Simulation summary

amorphous InGaZnO4 (cooled at 3 K/ps), O atom (bonded to 4 In at 2.11 to 2.20 Å), defect-free, quenched sample 4
functional: HSE06 on r2SCAN geometries
remark: such values missed their lab check; a learned potential made the glass
quadrupole coupling C_Q of ¹⁷O: -1.46 MHz